{"compound": "Ga2SeS", "space_group": "P-6m2", "system": "(0001) in-plane biaxial strain of -3.6%", "method": "r²SCAN+rVV10", "hole effective mass m_h* harmonically averaged over directions [m_e]": 0.386, "strain energy per atom [meV per atom]": 28.92, "half-trace of the in-plane stress tensor (compression negative) [GPa]": -5.796}
{"compound": "Cd2ZnF6", "space_group": "Immm", "system": "P = 3 GPa", "method": "rev-vdW-DF2", "remark": "doubtful", "hole effective mass m_h* harmonically averaged over directions [m_e]": 3.304}
{"compound": "Mo4SeS7", "space_group": "Cm", "system": "(001) in-plane biaxial strain of +1.5%", "method": "PBE+D3(BJ)", "hole effective mass m_h* harmonically averaged over directions [m_e]": 0.763, "strain energy per atom [meV per atom]": 3.009, "half-trace of the in-plane stress tensor (compression negative) [GPa]": 1.968}
{"compound": "Na2La2Hf3O10", "space_group": "I4/mmm", "system": "at 2 GPa", "method": "PBEsol", "hole effective mass m_h* harmonically averaged over directions [m_e]": 1.230}